Q: What does HSE06 on r²SCAN geometries give for a Ga atom (bonded to 4 O; 3.65 Å from the defect) at an O vacancy (charge +2; the missing O was bonded to 3 Ga; nearest metals Ga at 2.1 Å, Ga at 2.6 Å, Ga at 2.7 Å, Ga at 3.1 Å and Ga at 3.4 Å) in amorphous In-Ga-O with In:Ga = 1:5 (remark: such values missed their lab check; a learned potential made the glass; includes a lasting rearrangement of the glass)?
A: The NQCC C_Q for Ga-71 is -12.7 MHz.

Task: estimate the HSE06 on r²SCAN geometries result for a Ga atom (bonded to 4 O; 3.39 Å from the defect) at an O vacancy (charge 0; the missing O was bonded to 2 In and 1 Ga; nearest metals In at 1.7 Å, In at 1.8 Å, Ga at 2.4 Å, In at 3.0 Å and Ga at 3.4 Å) in amorphous In-Ga-Zn oxide (In:Ga:Zn = 3:2:1) (remark: such values missed their lab check; a learned potential made the glass).
Answer: NQCC C_Q for Ga-71 15.7 MHz

Q: What does r²SCAN with semicore states give for a Ga atom (bonded to 5 O at 1.86 to 2.05 Å) in amorphous 3:1:1 indium-gallium-zinc oxide (melt-quench model no. 2, without defects) (remark: such values missed their lab check; a learned potential made the glass; the sign means little, as η is near 1)?
A: The NQCC C_Q for Ga-71 is 7.8 MHz.

Q: What does DFT (r2SCAN) give for a Ga atom (bonded to 6 O; 3.94 Å from the defect) at an O vacancy holding one H (charge +1; as H on metal; the missing O was bonded to 3 In and 1 Ga; nearest metals Ga at 1.9 Å, In at 2.2 Å, In at 2.5 Å, In at 2.8 Å and In at 3.2 Å) in amorphous In-Ga-O with In:Ga = 1:1 (remark: such values missed their lab check; a learned potential made the glass)?
A: The NQCC C_Q for Ga-71 is -15.0 MHz and the EFG asymmetry parameter η is 0.56.

Task: estimate the DFT (r2SCAN) result for a Ga atom (bonded to 4 O; 3.05 Å from the defect) at interstitial H (charge +1; as a hydroxyl; nearest metals In at 2.4 Å, In at 2.6 Å, Ga at 2.9 Å, In at 3.0 Å and Ga at 3.1 Å) in InGaZnO₄ in the amorphous phase (remark: such values missed their lab check; a learned potential made the glass).
Answer: NQCC C_Q for Ga-71 -23.0 MHz and EFG asymmetry parameter η 0.34

Task: estimate the HSE06 on r²SCAN geometries result for a Ga atom (bonded to 3 O and 1 H; to 4 O without the defect; 1.49 Å from the defect) at an O vacancy holding one H (charge -1; as H on metal; the missing O was bonded to 2 Ga and 2 Zn; nearest metals Ga at 1.5 Å, Ga at 1.6 Å, Zn at 1.9 Å, Zn at 2.4 Å and Zn at 2.9 Å) in amorphous Ga-Zn-O with Ga:Zn = 1:1 (remark: such values missed their lab check; a learned potential made the glass; metals trap two of the electrons, and in HSE06 such forms are almost never as stable as charge +1).
Answer: NQCC C_Q for Ga-71 9.7 MHz

Task: estimate the LAK on r²SCAN geometries result for a Ga atom (bonded to 5 O at 1.88 to 2.02 Å) in amorphous 2:1:1 indium-gallium-zinc oxide (melt-quench model no. 4, without defects) (remark: such values missed their lab check; a learned potential made the glass).
Answer: NQCC C_Q for Ga-71 15.1 MHz

Q: What does DFT (r2SCAN) give for a Ga atom (bonded to 4 O at 1.80 to 1.93 Å) in amorphous 1:4:1 indium-gallium-zinc oxide (melt-quench model no. 2, without defects) (remark: such values missed their lab check; a learned potential made the glass)?
A: The NQCC C_Q for Ga-71 is 14.7 MHz and the EFG asymmetry parameter η is 0.34.

Q: What does LAK on r²SCAN geometries give for a Ga atom (bonded to 4 O; 3.77 Å from the defect) at an O vacancy (charge 0; the missing O was bonded to 1 In and 2 Ga; nearest metals Ga at 1.4 Å, Ga at 1.7 Å, In at 2.3 Å, Ga at 3.5 Å and Zn at 3.6 Å) in amorphous 2:3:1 indium-gallium-zinc oxide (remark: such values missed their lab check; a learned potential made the glass)?
A: The NQCC C_Q for Ga-71 is -8.8 MHz.

Task: estimate the DFT (r2SCAN) result for a Ga atom (bonded to 5 O at 1.83 to 2.13 Å) in amorphous Ga2O3 (defect-free, quenched sample 1) (remark: such values missed their lab check; a learned potential made the glass).
Answer: NQCC C_Q for Ga-71 -17.9 MHz and EFG asymmetry parameter η 0.74

Q: What does HSE06 on r²SCAN geometries give for a Ga atom (with a share of the trapped electrons; neighbours O at 1.84, 1.86 and 1.89 Å; nearest metal Ga at 2.74 Å; 1.43 Å from the defect) at an O vacancy (charge 0; the missing O was bonded to 2 Ga and 2 Zn; nearest metals Ga at 1.4 Å, Ga at 1.6 Å, Zn at 2.1 Å, Zn at 2.5 Å and Zn at 3.3 Å) in amorphous In-Ga-Zn oxide (In:Ga:Zn = 1:3:6) (remark: such values missed their lab check; a learned potential made the glass)?
A: The NQCC C_Q for Ga-71 is -5.7 MHz and the EFG asymmetry parameter η is 0.82.

Q: What does LAK on r²SCAN geometries give for a Ga atom (bonded to 4 O at 1.82 to 1.90 Å) (the higher in coupling of 2 such) in amorphous 2:2:1 indium-gallium-zinc oxide (melt-quench model no. 4, without defects) (remark: such values missed their lab check; a learned potential made the glass)?
A: The NQCC C_Q for Ga-71 is 16.9 MHz.